amorphous InGaZnO4 generated with a cooling rate of 270 K/ps, O atom (neighbours Ga at 1.84 Å (which has 4 O), Zn at 2.00 Å (4 O), In at 2.11 Å (5 O)), defect-free, quenched sample 1; r2SCAN ΔSCF (remark: not checked against measurements; a learned potential made the glass); EB(O 1s) − ⟨EB(O 1s, defect-free film)⟩ -0.39 eV
reaction HF + GeH(SiH3)3 → GeHF(SiH3)2 + SiH4 in aqueous solution, undissociated molecules at 1 mol/L in pure water, no explicit solvent; DLPNO-CCSD(T)/CBS//B3LYP-D4 plus ωB97M-V/SMD solvation (remark: checked against only a few measurements; the continuum hydrates HF too weakly); ΔG_rxn at 25 °C -12.6 kJ mol⁻¹
WSi2 (I4/mmm), free-standing 1.78 nm thick (101) film, 18 atomic layers, both faces Si-terminated and cut 0.99 Å above the next W layer, 300 K, current along [010]; RPBE on rescaled r2SCAN geometries (remark: not checked against measurements); width-normalised ballistic conductance for a chemical potential shift of -0.2 eV 11.4 G₀/nm; width-normalised ballistic conductance for a chemical potential shift of -0.1 eV 10.2 G₀/nm; width-normalised ballistic conductance for a chemical potential shift of +0.1 eV 6.65 G₀/nm; width-normalised ballistic conductance for a chemical potential shift of +0.2 eV 5.52 G₀/nm
B2 RhAl (Pm-3m); RPBE + Boltzmann transport (remark: the same calculation in r2SCAN missed its lab check); EMFP at 295 K (ρλ product / phonon-limited resistivity) 34.9 nm; λe (current-weighted, T = 295 K) 50.1 nm
additional O atom in a-TiSi, in one cell, at the highest saddle of the easiest endless path, with nearby atoms Si 1.70, Ti 2.05, Ti 2.21, Ti 2.44 Å away, without zero-point energy; RPBE on rescaled r2SCAN geometries (remark: not checked against measurements; a most stable site has a host atom moved to another place, and a lower one may have been missed; for H in metallic glasses such barriers are mostly above the measured ones; a learned potential made the glass); diffusion barrier 1.95 eV
bare Ru(0001), (cyclopentadienyl)trimethoxohafnium adsorbed on a full inhibitor layer of aniline (bound by aniline → C6H6N* + ½ H2; 1.9 per nm²), 1.57 nm² cell; optB88-vdW//r2SCAN+rVV10 (remark: not checked against measurements); molecular ΔE_ads (negative for binding) -1.05 eV
gas-phase dissociative ionization e⁻ + Ni(CO)2(thf) → Ni(CO)(thf) + CO⁺ + 2 e⁻, thf: tetrahydrofuran; ωB97M-V//ωB97X-D3(BJ) (remark: not checked against measurements); thermochemical threshold at 0 K 15.35 eV
diamond cubic Si (Fd-3m), Al on Si's site next to In on Si's site, in its lowest form at each charge; DD-r2SCAN (remark: the pair may not be bound); lowest principal value of the force dipole tensor at defect charge q = -2, Fermi level at the top of the valence band (positive when it dilates the crystal) 9.7 eV; intermediate principal value of the elastic dipole tensor (positive = expansive) for charge state -2, Fermi level at the VBM 10.3 eV; maximum principal elastic dipole, charge -2, EF − E_VBM = 0 (positive for expansion) 10.3 eV
TS of the ligand exchange SiCl(CH3)3(g) + Si2H6(g) → SiH(CH3)3(g) + SiH3SiH2Cl(g), singlet path; ωB97X-D3(BJ); absolute value of the imaginary frequency 168 cm-1; Si···Si separation in the additional bonding interaction between the two reactants 2.95 Å; Mayer bond order (MBO) of the additional Si···Si interaction between the reactants 0.19; Hirshfeld fragment charge (first reactant) -0.02 e
SnO2:Ti (P42/mnm, 3.12% of Sn sites, [Ti] = 8.6×10²⁰ cm⁻³), periodic array of neutral dopants, at the undoped r2SCAN lattice, no spin-orbit coupling; r²SCAN (remark: the same calculation in HSE06 missed its lab check); calculated ΔEg on doping (host-like band edges) 0.081 eV
rearranged form of amorphous SiO2 with F, one impact of a neutral 35 eV Ar atom, incident along the normal, on a line that passes 0.56 Å from F 1.4 Å below the top and 0.92 Å from Si 2.3 Å below the top, slab at 0 K, depths below the host's highest atom, negative above it; r2SCAN molecular dynamics (remark: the total energy wasn't well conserved; one trajectory, not a mean; a learned potential made the glass); potential energy change at 1 fs -0.02 eV; potential energy change at 6 fs 0.13 eV; potential energy change at 11 fs 1.99 eV; potential energy change at 16.5 fs 10.51 eV; potential energy change at 17.8 fs 11.63 eV; potential energy change at 24.5 fs 6.33 eV
reaction Ir(cod)(Cp)* → Ir(Cp)* + cod* on Ir(211), cod: 1,5-cyclooctadiene; r2SCAN+rVV10//rev-vdW-DF2 (remark: the same calculation in rev-vdW-DF2 missed its lab check; a lower path, on which other bonds change too, may exist; only an estimate, as no saddle converged); forward barrier Ea,fwd, referenced to the adsorbed reactant 4.16 eV; Ea,app (from the gas-phase reactant) 1.54 eV